Simulation summary

PBE gives a F_O center (site 4 of 5) in monoclinic silica (C2) (1 out of 16) a lattice constant a of 7.847 Å, a lattice constant b of 12.13 Å, a lattice constant c of 5.067 Å, a mean distance from the doped site to its 2 nearest neighbours of 1.841 Å and a change in volume per atom of 3.876 %.

AM05 predicts that a neutral Zn vacancy (6-fold site) in Ti3Zn3N (Fd-3m) (28-atom cell, from the pure elements) (remark: doubtful: it includes the strain energy of another functional's geometry) has a formation energy of 1.73 eV.

PBEsol gives C substituting for Ge (site 2 of 3) in Ge3Si5 (Pm) (1 in 12) (remark: doubtful) a substitution energy of 1.55 eV.

PBEsol gives cubic ordered CsBr₀.₂₅Cl₀.₇₅ (Im3̄m) a longitudinal speed of sound in a polycrystal of 2.717 km/s, a transverse speed of sound in a polycrystal of 1.560 km/s and an elastic Debye temperature of 157.9 K.

PBEsol gives PbZnO2 (P21/m) a volume of 16.5 Å³ per atom.

LDA gives Zr substituting for W (next to 4 Ge and 6 Si) in WSiGe (Pmmn) (12.5% Zr) a density of states within about 0.4 eV of the Fermi level of 0.256 states/eV per atom.

PBEsol gives an Oᵢ[0] center in trigonal AlBN₂ (P3m1) (-1.6% biaxial strain in the (0001) plane, 36-atom supercell) a theoretical widest gap near the Fermi level of 3.956 eV and a theoretical gap between filled and empty levels of 3.956 eV.

PET-OMat-S (machine-learned potential) gives a (112̄0)-oriented surface of 6R-calcium disilicide (R3̄m) (d_slab = 3.9 Å) a surface energy of 0.80 J/m².

PBEsol gives ScZr2CN2 (P3m1) a lattice constant a of 3.240 Å and a lattice constant c of 7.906 Å.

TPSS predicts that I substituting for Br in ZrBr3 (P63/mcm) (16.7% I) (remark: doubtful) has a density of states within about 0.4 eV of the Fermi level of 0.315 states/eV per atom.

rVV10 predicts that Fe substituting for Mo in 2H-MoS2 (P63/mmc) (1 in 8) has a net spin moment of the cell of 2 μB and a largest spin moment on one atom of 1.795 μB.

MS2 predicts that a neutral Cd vacancy (site 3 of 5) in Cd5HgS6 (Pm) (24-atom cell, from the pure elements) (remark: doubtful: it includes the strain energy of another functional's geometry) has a formation energy of 3.86 eV.

PBE predicts that a Sb_Pb center (next to 1 Se and 5 Te) in tetragonal Pb₃SnSeTe₃ (P4/mmm) (1 out of 12) has a lattice constant a of 4.555 Å, a lattice constant c of 12.81 Å, a mean distance from the doped site to its 6 nearest neighbours of 3.121 Å and a change in volume per atom of -0.374 %.

r²SCAN predicts that a Va_S[0] center (site 2 of 2) in a sheet of ordered AlTe₀.₂₅Se₀.₂₅S₀.₅ (32-atom simulation cell) has a height between the outermost atoms of 5.287 Å, a mean outward shift of the defect site's first shell of neighbours of -0.257 Å and a largest shift of a host atom of 0.531 Å.

r²SCAN predicts that an Al_Si center in rhombohedral ordered IrSi₀.₂₅Ge₀.₇₅ (R3) (1 out of 4) has a substitution energy of -0.76 eV.

PBE gives a (100)-oriented surface of orthorhombic ordered PtGe₀.₅Si₀.₅ (Pmn2₁) (d_slab = 5.5 Å) a surface energy of 1.21 J/m².

MACE-MPA-0 (machine-learned potential) predicts that monoclinic RuCoPdNiSi₈ (Cm) has a bulk modulus of 160 GPa.

HSE06 predicts that a free-standing 2D crystal of germanium telluride has a theoretical band gap of 1.18 eV.

PBEsol predicts that the (11-20) surface of Mg2Cd2HgS5 (R3m) (6.1 Å film) has a mean distance to the nearest neighbour of 2.435 Å, a distance between the film's outermost nuclei of 4.527 Å and a shortest distance between two atoms of 2.364 Å.

r²SCAN gives YBi3Cl12 (Im-3m) a density of 3.069 g/cm³, a mean distance to the nearest neighbour of 2.666 Å, a lattice constant a of 10.73 Å, a mean distance from Bi to its 6 nearest neighbours of 2.695 Å and a mean distance from Y to its 6 nearest neighbours of 2.645 Å.

rev-vdW-DF2 gives a free-standing 2D crystal of monoclinic In₃Se₂S (Cm) (1L nanosheet) an electron affinity of 4.56 eV.

PBE+D4 predicts that a (110)-oriented surface of zinc-blende aluminum arsenide (d_slab = 16.2 Å) has an electron affinity of 4.29 eV. Experiment gives AlAs (F-43m) an electron affinity of 3.5 eV (approximate value).

rev-vdW-DF2 gives a sheet of CrTaTe4 (Pmn21) (1 layer) a work function of 4.84 eV.

GW (G₀W₀@PBE) gives cubic Si₃C₅ (P4̄3m) a theoretical band gap of 2.01 eV.